Computed values

We ran DFT (r2SCAN) on V2GeN (P63/mmc) and found that its mean V Bader volume is 9.2 Å^3, its mean Ge Bader volume is 19.0 Å^3 and its mean N Bader volume is 10.1 Å^3.

When orthorhombic S5 Sm2 U1 (Pnma) is calculated with DFT (r2SCAN), the mean Sm Bader volume is 17.5 Å^3, the mean U Bader volume is 18.6 Å^3 and the mean S Bader volume is 25.0 Å^3.